Crystal	Symmetry	Functional	Magnetic moment [μB per atom]
monoclinic Co$_4$Pd$_3$	C2/m	DFT (PBEsol)	1.15